Compound  Symmetry  Method  Crystallographic density D_x [g/cm^3]  Energy relative to competing phases [meV atom⁻¹]  Crystal binding energy relative to isolated atoms [eV/atom]  Density of states at the Fermi energy [per eV per atom]
MnFeHfN3  Imm2  DFT-r2SCAN  9.02  108  5.62  0.41